With HSE06, we obtain for NaMnF3 in Cmcm a theoretical lowest direct bandgap of 5.07 eV and a calculated density of 3.57 g/cm^3. Measurements on NaMnF3 (Pnma) find a density of 3.508 g/cm³ (X-ray density).
Calculations on rhombohedral AgBiSe2 in R-3m with HSEsol yield a theoretical lowest direct bandgap of 1.34 eV, a calculated density of 8.24 g/cm^3 and a decomposition energy (negative if stable) of -5 meV/atom. In the lab, AgBiSe2 (P-3m1) shows a density of 7.95 g/cm³ (300 K, X-ray density).
Calculations on orthorhombic mercury tetraborate in Pmn2_1 with HSE06 yield a theoretical lowest direct bandgap of 3.70 eV, a theoretical band gap including spin-orbit coupling of 3.54 eV, a calculated density of 6.00 g/cm^3 and a decomposition energy (negative if stable) of 65 meV/atom.
With HSE06, we obtain for beta-lithium metatitanate in C2/c a theoretical lowest direct bandgap of 5.05 eV, a calculated density of 3.47 g/cm^3 and a decomposition energy (negative if stable) of -49 meV/atom. Measurements on it find a density of 3.411 g/cm³ (β, ceramic, biphasic sample, nominal 90 mol% Li2TiO3 in Li4SiO4, XRD Rietveld refinement).
Calculations on tetragonal rubidium tetrafluoroborate in I4_1/amd with HSE06 yield a theoretical lowest direct bandgap of 10.23 eV.
With HSE06, we obtain for tetragonal ZnBe4S5 (zinc beryllium sulfide) in I-4m2 a theoretical lowest direct bandgap of 4.02 eV, a calculated density of 2.83 g/cm^3 and a decomposition energy (negative if stable) of 25 meV/atom.
With HSE06, we obtain for ScAl(SH)2S2 in P1 a theoretical lowest direct bandgap of 3.60 eV.
With HSE06, we obtain for hexagonal NaBaYF6 (sodium barium yttrium fluoride) in P-6 a theoretical lowest direct bandgap of 9.19 eV.
Calculations on orthorhombic BaTlAsO4 in Pnma with HSEsol yield a theoretical lowest direct bandgap of 5.04 eV, a theoretical band gap including spin-orbit coupling of 4.61 eV, a calculated density of 6.75 g/cm^3 and a decomposition energy (negative if stable) of 13 meV/atom.
Calculations on orthorhombic Rb2PtTe (rubidium platinum telluride) in Cmcm with HSE06 yield a theoretical lowest direct bandgap of 2.11 eV.
With r2SCAN+rVV10, we obtain for Au2Sc3F15 in Cmmm a theoretical lowest direct bandgap of 2.82 eV.
With r2SCANh, we obtain for trigonal HfCdTeO6 in P321 a theoretical lowest direct bandgap of 4.34 eV and a calculated density of 7.66 g/cm^3.
With HSE06, we obtain for rhombohedral CsTmO2 (cesium thulium oxide) in R-3m (remark: 4f levels left out) a theoretical lowest direct bandgap of 4.08 eV.
Calculations on monoclinic Al3BO6 in P2_1 with HSE06 yield a theoretical lowest direct bandgap of 7.82 eV, a calculated density of 3.80 g/cm^3 and a decomposition energy (negative if stable) of 49 meV/atom.
Calculations on monoclinic In2ZnTe2Se2 in C2 with HSE06 yield a theoretical lowest direct bandgap of 1.48 eV.
Calculations on orthorhombic Na3ZnO5P in Pna2_1 with HSE06 yield a theoretical lowest direct bandgap of 4.57 eV and a calculated density of 3.09 g/cm^3.